DFT results

trigonal ordered InSe0.5S0.5 [P3m1, trigonal], P3m1 ordered phase, 17% dissimilar pairs / PET-OMat-S+D3(BJ) (machine-learned potential) / total energy minus that of the P-6m2 configuration in which 33% of pairs are unlike: -0.142 meV atom⁻¹
trigonal ordered GaSe0.5S0.5 [P3m1, trigonal], P3m1 ordered phase, 0% dissimilar pairs / PET-OMat-S+D3(BJ) (machine-learned potential) / total energy minus that of the P-6m2 configuration in which 33% of pairs are unlike: -0.025 meV atom⁻¹